Crystal & Space group & Functional & Remark & Result \\
\hline
Ca$_{2}$FeH$_{6}$ & Fm$\bar{3}$m & MACE-MPA-0 (machine-learned potential) & - & formation energy per atom -0.6 eV per atom \\
KO$_{3}$Sb & R$\bar{3}$ & LAK & doubtful & m$_{h}$* (harmonic average over directions) 4.048 m₀ \\